Computed values

RPBE run on diffusive transport of tin in the bulk of rhodium (remark: the same calculation in r2SCAN missed its lab check) finished: Sn–V pair migration energy (Rh sites) = 1.77 eV